Task: estimate the r²SCAN+rVV10 result for a freestanding Hf₀.₅Zr₀.₅O₂ membrane with (110) faces and 6 cation layers, derived from the tetragonal P42/nmc polymorph (indexed with a = 3.6 Å, b = 3.6 Å, c = 5.2 Å, alternating Hf/Zr layers, no adsorbates) (remark: not checked against measurements; it may have no barrier to the lower form; only metastable).
Answer: surface excess stress parallel to the cell edge of length 5.06 Å (positive values indicate tension) 4.14 N/m, in-plane surface stress normal to the 5.06 Å lattice vector (positive = tensile) 6.28 N/m and magnitude of the surface stress f_xy (x along the 5.06 Å cell edge) 0.03 N/m